{"formula": "MgZrRhIn", "sg": "F-43m", "case": "neutral Mg-on-Zr antisite, 32-atom cell", "xc": "HSE", "remark": "doubtful", "calculated width of the largest electronic gap close to E_F [eV]": 0.426, "total spin moment m_s of the cell [Bohr magnetons]": 2}